Computed values

formula & space group & case & theory & result \\
\hline
TaW$_{2}$ & I4/mmm, no. 139 & Vac$_{W}^{0}$, 27-atom cell & OFR2 & DOS within ~0.4 eV of E$_{F}$ 0.523 states/eV per atom \\
NbIr$_{3}$ & P6$_{3}$/mmc, no. 194 & (10-10)-oriented surface, 9.6 Å film & r2SCAN+SOC & work function φ 4.59 eV \\